formula & symmetry & method & electric field gradient V$_{zz}$ at Ba [×10²¹ V/m²] & asymmetry parameter of the electric field gradient at Ba & magnitude of C$_Q$(Ba) [MHz] & maximum barium nuclear quadrupole resonance (NQR) frequency [MHz] \\
\hline
BaCa$_3$Pt & P$\bar{1}$, triclinic & r²SCAN+rVV10 & -4.17 & 0.94 & 23.8 & 13.6 \\